| crystal | system | theory | result |
|---|---|---|---|
| gas-phase protonolysis TS for W(CH$_{3}$)$_{6}$ + CH$_{3}$OH → W(CH$_{3}$O)(CH$_{3}$)$_{5}$ + CH$_{4}$ | via the spin-singlet route | ωB97X-D3(BJ) | H-C distance (forming bond) 1.39 Å; H-C Mayer bond order (forming bond) 0.45 |
| gas-phase transition state for the protolysis AlH(CH3)2 + (CH3)2NNH2 → AlH(CH3N(CH3)NH)(CH3) + CH4 | singlet PES | ωB97X-D3(BJ) | H-C distance (forming bond) 1.42 Å; H-C Mayer bond order (forming bond) 0.45 |
| transition state of the gas-phase protolysis Pt(CH3)CpCl2 + HCl → PtCpCl3 + CH4 | via the spin-singlet route | ωB97X-D3(BJ) | H-C distance (forming bond) 1.13 Å; H-C Mayer bond order (forming bond) 0.80 |
| the transition state of the gas-phase protolysis Ni(EtCp)2 + N2H4 → Ni(NH2NH)(EtCp) + EtCpH | triplet path; EtCpH: 1-ethylcyclopentadiene | ωB97X-D3(BJ) | H-C distance (forming bond) 1.22 Å; H-C Mayer bond order (forming bond) 0.68 |
| pre-reaction complex of the gas-phase protolysis Ga(CH$_{3}$)$_{3}$ + CH$_{3}$CH(CH$_{3}$)OH → Ga(CH$_{3}$CH(CH$_{3}$)O)(CH$_{3}$)$_{2}$ + CH$_{4}$ | spin multiplicity 1 | ωB97X-D3(BJ) | H-C distance (bond that the reaction forms) 2.78 Å; H-C Mayer bond order (bond that the reaction forms) 0.00 |
| encounter complex in the gas-phase protolytic reaction of Ga(CH$_{3}$)(NH$_{2}$)$_{2}$ with NH$_{3}$ yielding Ga(NH$_{2}$)$_{3}$ and CH$_{4}$ | spin multiplicity 1 | ωB97X-D3(BJ) | H-C distance (bond that the reaction forms) 3.29 Å; H-C Mayer bond order (bond that the reaction forms) 0.00 |
| product complex of the gas-phase protolysis Rh(CH2CHCHCH2)Cp + HCl → Rh(CH2CHCHCH2)Cl + CpH | spin multiplicity 1 | ωB97X-D3(BJ) | H-C distance (bond that the reaction forms) 1.10 Å; H-C Mayer bond order (bond that the reaction forms) 0.94 |